Computed values

With r2SCAN+rVV10, we obtain for wurtzite Al₀.₆₇Sc₀.₃₃N doped with 16.7% Ga on the cation sites ((0001)-oriented film at +3% biaxial strain, single Al₂₄Sc₁₆Ga₈N₄₈ special quasirandom structure) (remark: this method missed its lab check) an ε_∞ perpendicular to c of 5.26 and an ion-clamped dielectric constant parallel to c of 5.54. Calculations on wurtzite GaN doped with 50% Gd on the cation sites (relaxed lattice parameters and positions (zero stress), one Ga₂₄Gd₂₄N₄₈ SQS, no configurational averaging) with r2SCAN (remark: the same calculation in r2SCAN+rVV10 missed its lab check) yield an ε_∞ perpendicular to c of 6.33 and an ion-clamped dielectric constant parallel to c of 6.43. With LDA, we obtain for Li-Ta co-doped wurtzite GaN with 8.33% Li and 8.33% Ta on the cation sites (relaxed lattice parameters and positions (zero stress), one Ga₄₀Li₄Ta₄N₄₈ SQS, no configurational averaging) (remark: the same calculation in r2SCAN+rVV10 missed its lab check) an ε_∞ perpendicular to c of 6.19 and an ion-clamped dielectric constant parallel to c of 6.59. With r2SCAN+rVV10, we obtain for Ca-Zr co-doped wurtzite AlN with 12.5% Ca and 12.5% Zr on the cation sites (relaxed lattice parameters and positions (zero stress), one Al₃₆Ca₆Zr₆N₄₈ SQS, no configurational averaging) (remark: this method missed its lab check) an ε_∞ perpendicular to c of 4.90 and an ion-clamped dielectric constant parallel to c of 5.11. With r2SCAN, we obtain for wurtzite GaN with Be on 16.7% of the cation sites and Zr on 16.7% of the cation sites (stress-free, one quasi-random Ga32Be8Zr8N48 cell) (remark: the same calculation in r2SCAN+rVV10 missed its lab check) an ε_∞ perpendicular to c of 5.89 and an ion-clamped dielectric constant parallel to c of 6.04. Calculations on wurtzite Al₀.₇₅Sc₀.₂₅N doped with 16.7% Y on the cation sites ((0001)-oriented film at -3% biaxial strain, single Al₂₈Sc₁₂Y₈N₄₈ special quasirandom structure) with LDA (remark: the same calculation in r2SCAN+rVV10 missed its lab check) yield an ε_∞ perpendicular to c of 5.70 and an ion-clamped dielectric constant parallel to c of 5.87. With r2SCAN+rVV10, we obtain for wurtzite GaN doped with 16.7% In on the cation sites ((0001)-oriented film at -1% biaxial strain, single Ga₄₀In₈N₄₈ special quasirandom structure) (remark: this method missed its lab check) an ε_∞ perpendicular to c of 5.64 and an ion-clamped dielectric constant parallel to c of 5.90. With PBEsol, we obtain for wurtzite AlN doped with 16.7% Gd on the cation sites ((0001)-oriented film at +1% biaxial strain, single Al₄₀Gd₈N₄₈ special quasirandom structure) (remark: the same calculation in r2SCAN+rVV10 missed its lab check) an ε_∞ perpendicular to c of 5.30 and an ion-clamped dielectric constant parallel to c of 5.44. Calculations on wurtzite AlN doped with 4.17% Sb on the cation sites (relaxed lattice parameters and positions (zero stress), one Al₄₆Sb₂N₄₈ SQS, no configurational averaging) with r2SCAN (remark: the same calculation in r2SCAN+rVV10 missed its lab check) yield an ε_∞ perpendicular to c of 4.53 and an ion-clamped dielectric constant parallel to c of 4.70. Calculations on wurtzite Ga₀.₇₅Sc₀.₂₅N with charge-compensating vacancies on 2.08% of cation sites and 2.08% of N sites (relaxed lattice parameters and positions (zero stress), one Ga₃₅Sc₁₂N₄₇ SQS, no configurational averaging) with r2SCAN+rVV10 (remark: this method missed its lab check) yield an ε_∞ perpendicular to c of 5.72 and an ion-clamped dielectric constant parallel to c of 5.85. With HSE06, we obtain for wurtzite Ga₀.₇₅Sc₀.₂₅N doped with 16.7% La on the cation sites (relaxed lattice parameters and positions (zero stress), one Ga₂₈Sc₁₂La₈N₄₈ SQS, no configurational averaging) (remark: the same calculation in r2SCAN+rVV10 missed its lab check) an ε_∞ perpendicular to c of 5.84 and an ion-clamped dielectric constant parallel to c of 5.92. Calculations on wurtzite AlN with Mg on 6.25% of the cation sites and compensating vacancies on 2.08% of the N sites (stress-free, one quasi-random Al45Mg3N47 cell) with PBEsol (remark: the same calculation in r2SCAN+rVV10 missed its lab check) yield an ε_∞ perpendicular to c of 4.66 and an ion-clamped dielectric constant parallel to c of 4.95.